Computed values

the reaction N2H4* → NH2NH* + H* on Ru(0001) precovered with 1.9 chd per nm², 1.59 nm² cell, chd: 1,3-cyclohexadiene / harmonic transition-state theory on optB88-vdW//rev-vdW-DF2 (remark: the same calculation in rev-vdW-DF2 missed its lab check on clean surfaces' barriers; any barrier to entering the layer is left out) / log10 of the reactive sticking coefficient at 300 °C, neglecting site blocking by the layer 0.0
the reaction SiH3CH3* → CH3* + SiH3* on Si-terminated tetragonal WSi2(112) precovered with 6.4 Br per nm², 1.24 nm² cell / harmonic transition-state theory on RPBE//rev-vdW-DF2 (remark: the layer has a lower arrangement that the search missed; the surface itself rearranges; the layer rearranges into a higher form than its reference, and a lower one may exist; only an estimate, as no saddle converged) / log10 of the reactive sticking coefficient at 300 °C, neglecting site blocking by the layer -37.2
splitting of surface-bound SiH4 into adsorbed SiH3 and one hydrogen adatom on the silicon-terminated (10-12) face of TaSi2 precovered with 6.5 iodine atoms per square nanometer, 1.53 nm² cell / harmonic transition-state theory on r2SCAN+rVV10//rev-vdW-DF2 (remark: the same calculation in rev-vdW-DF2 missed its lab check on clean surfaces' barriers; the barrier may be far too high, as the path may not begin at the reactant's lowest pose; the surface itself rearranges; the layer rearranges into a higher form than its reference, and a lower one may exist; the search may have missed a lower arrangement of the layer; getting through the layer probably has a higher barrier) / log10 of the reactive sticking coefficient at 300 °C, neglecting site blocking by the layer -9.7
the reaction CH3CH(CH3)OH* → CH3C(CH3)OH* + H* on Mo(110) precovered with 10.7 F per nm², 1.12 nm² cell / harmonic transition-state theory on r2SCAN+rVV10//rev-vdW-DF2 (remark: the same calculation in rev-vdW-DF2 missed its lab check on clean surfaces' barriers; the layer has a lower arrangement that the search missed; the barrier may be too high, as the path starts above the reactants' lowest state; the barrier may be too low, as DFT didn't follow the whole path; any barrier to entering the layer is left out; may be too fast, as any rise to the separated fragments isn't counted) / log10 of the reactive sticking coefficient at 300 °C, neglecting site blocking by the layer -4.1
reaction Ir(cod)(Cp)* → Ir(cod)* + (Cp)* on Ir(111) precovered with 5.6 NH per nm², 1.61 nm² cell, cod: 1,5-cyclooctadiene / harmonic transition-state theory on RPBE//rev-vdW-DF2 (remark: the layer has a lower arrangement that the search missed; the search may have missed a lower arrangement of the layer; the saddle is mainly another motion than the bond's breaking; may be too fast, as any rise to the separated fragments isn't counted) / log10 of the reactive sticking coefficient at 300 °C, neglecting site blocking by the layer -29.4
the reaction I2* → 2 I* on Si-terminated MnP-type RhSi(011) (axes b < a < c) precovered with 8.8 Cl per nm², 1.58 nm² cell / harmonic transition-state theory on r2SCAN+rVV10//rev-vdW-DF2 (remark: the same calculation in rev-vdW-DF2 missed its lab check on clean surfaces' barriers; the saddle has no imaginary mode on a rigid slab; any barrier to entering the layer is left out) / log10 of the reactive sticking coefficient at 300 °C, neglecting site blocking by the layer -2.8
AlH(CH3)2* → Al(CH3)2* + H* step on Al-terminated Al3Ta(110) at a CH3 precoverage of 8.6 nm⁻², 1.4 nm² cell / harmonic transition-state theory on optB88-vdW//rev-vdW-DF2 (remark: the same calculation in rev-vdW-DF2 missed its lab check on clean surfaces' barriers; the layer has a lower arrangement that the search missed; the layer rearranges into a higher form than its reference, and a lower one may exist) / log10 of the reactive sticking coefficient at 300 °C, neglecting site blocking by the layer -16.0
the reaction Ru(CO)5* → Ru(CO)4* + CO* on Al-terminated RuAl(100) precovered with 22.3 Ru per nm², 1.61 nm² cell / harmonic transition-state theory on RPBE//rev-vdW-DF2 (remark: the program warned about an electronic state; the search may have missed a lower arrangement of the layer; no saddle was found on the path; may be too fast, as any rise to the separated fragments isn't counted) / log10 of the reaction probability per gas-surface collision at 300 °C 0.0
reaction NiCp(NO)* → Ni(cyclo[CCHCHCHCH])(NO)* + H* on Si-terminated NiSi2(111) precovered with 7.8 Cl per nm², 1.15 nm² cell / harmonic transition-state theory on r2SCAN+rVV10//rev-vdW-DF2 (remark: the same calculation in rev-vdW-DF2 missed its lab check on clean surfaces' barriers; the surface itself rearranges; the layer rearranges into a higher form than its reference, and a lower one may exist; any barrier to entering the layer is left out; may be too fast, as any rise to the separated fragments isn't counted) / log10 of the reactive sticking coefficient at 300 °C, neglecting site blocking by the layer -20.6
the reaction Rh(EtCp)(cod)* → Rh(cyclo[CCH2CH2CHCHCH2CH2CH])(EtCp)* + H* on Rh(211) precovered with 11.2 H per nm², 1.78 nm² cell, cod: 1,5-cyclooctadiene / harmonic transition-state theory on optB88-vdW//rev-vdW-DF2 (remark: the same calculation in rev-vdW-DF2 missed its lab check on clean surfaces' barriers; the barrier may be too high, as the path starts above the reactants' lowest state; may be too fast, as any rise to the separated fragments isn't counted) / log10 of the reactive sticking coefficient at 300 °C, neglecting site blocking by the layer 0.0
CoH(PF3)4(ads) → CoH(PF3)3(ads) + PF3(ads) on the Si-terminated (111) surface of CoSi2 at a CH3 precoverage of 4.0 nm⁻², 1.49 nm² cell / harmonic transition-state theory on RPBE//rev-vdW-DF2 (remark: the barrier may be too high, as the path starts above the reactants' lowest state; the layer rearranges into a higher form than its reference, and a lower one may exist; may be too fast, as any rise to the separated fragments isn't counted) / log10 of the reactive sticking coefficient at 300 °C, neglecting site blocking by the layer -29.4
splitting of surface-bound Al(CH3)2Cl into adsorbed Al(CH3)2 and one chlorine adatom on the aluminum-terminated (110) face of Al3Ti precovered with 15.0 fluorine atoms per square nanometer, 1.4 nm² cell / harmonic transition-state theory on r2SCAN+rVV10//rev-vdW-DF2 (remark: the same calculation in rev-vdW-DF2 missed its lab check on clean surfaces' barriers; the layer has a lower arrangement that the search missed; the surface itself rearranges; the layer rearranges into a higher form than its reference, and a lower one may exist; may include a further rebuilding of the surface; any barrier to entering the layer is left out; only an estimate, as no saddle converged; may be too fast, as any rise to the separated fragments isn't counted) / log10 of the reactive sticking coefficient at 300 °C, neglecting site blocking by the layer 0.0
Si2Cl6* → 2 SiCl3* reaction on silicon-terminated tetragonal MoSi2(112) precovered with 12.1 fluorine atoms per nm², 1.24 nm² cell / harmonic transition-state theory on RPBE//rev-vdW-DF2 (remark: the surface itself rearranges; may include a further rebuilding of the surface; only an estimate, as no saddle converged; may be too fast, as any rise to the separated fragments isn't counted) / log10 of the reactive sticking coefficient at 300 °C, neglecting site blocking by the layer -29.1
the reaction MoO2Br2* → MoO2Br* + Br* on Si-terminated Mo3Si(110) precovered with 3.7 N(CH3)2 per nm², 1.35 nm² cell / harmonic transition-state theory on r2SCAN+rVV10//rev-vdW-DF2 (remark: the same calculation in rev-vdW-DF2 missed its lab check on clean surfaces' barriers; the barrier may be too high, as the path starts above the reactants' lowest state; the layer rearranges into a higher form than its reference, and a lower one may exist; the search may have missed a lower arrangement of the layer; may be too fast, as any rise to the separated fragments isn't counted) / log10 of the reactive sticking coefficient at 300 °C, neglecting site blocking by the layer 0.0
reaction Ni(dmap)2* → Ni(CH3N(CH3)CH2C(CH3)O)(dmap)* + H* on Al/Ni-terminated NiAl(110) precovered with 4.9 Al(CH3) per nm², 1.64 nm² cell, dmap: 1-dimethylamino-2-propoxide / harmonic transition-state theory on rev-vdW-DF2 (remark: this method missed its lab check on clean surfaces' barriers; the barrier may be too high, as the path starts above the reactants' lowest state; any barrier to entering the layer is left out) / log10 of the reactive sticking coefficient at 300 °C, neglecting site blocking by the layer -4.9
SiH2Cl2* → SiH2Cl* + Cl* on Si-terminated NbSi2(10-12) with 13.7 Si/nm² preadsorbed, 1.53 nm² cell / harmonic transition-state theory on RPBE//rev-vdW-DF2 (remark: the layer has a lower arrangement that the search missed) / log10 of the reaction probability per gas-surface collision at 300 °C -13.3
reaction Sc(Me-amd)Cp2* → Sc(cyclo[CCHCHCHCH])(Me-amd)(Cp)* + H* on Sc/Si-terminated ScSi(010) (axes c < a < b), Me-amd: N,N'-dimethylacetamidinate / harmonic transition-state theory on rev-vdW-DF2 (remark: this method missed its lab check on barriers) / log10 of the reaction probability per gas-surface collision at 300 °C 0.0
SiH3Cl* → SiH2Cl* + H* step on IrSi(011) with Si termination, axes b < a < c, and 19.1 Ir per nm² preadsorbed, 1.57 nm² cell / harmonic transition-state theory on r2SCAN+rVV10//rev-vdW-DF2 (remark: the same calculation in rev-vdW-DF2 missed its lab check on clean surfaces' barriers; the saddle is mainly another motion than the bond's breaking) / log10 of the reaction probability per gas-surface collision at 300 °C 0.0
reaction NiCp(NO)* → Ni(NO)* + (Cp)* on Ni/Si-terminated NiSi(111) precovered with 5.2 CH3 per nm², 1.16 nm² cell / harmonic transition-state theory on r2SCAN+rVV10//rev-vdW-DF2 (remark: the same calculation in rev-vdW-DF2 missed its lab check on clean surfaces' barriers; the layer rearranges into a higher form than its reference, and a lower one may exist; a lower path may have been missed; may be too fast, as any rise to the separated fragments isn't counted) / log10 of the reactive sticking coefficient at 300 °C, neglecting site blocking by the layer -12.8
the reaction Co(acac)2* → Co(CH3C(O)CHC(CH2)O)(acac)* + H* on Co/Si-terminated CoSi(100) precovered with 14.1 Si per nm², 1.56 nm² cell, acac: acetylacetonate / harmonic transition-state theory on RPBE//rev-vdW-DF2 (remark: the surface itself rearranges; may be too fast, as any rise to the separated fragments isn't counted) / log10 of the reaction probability per gas-surface collision at 300 °C -21.0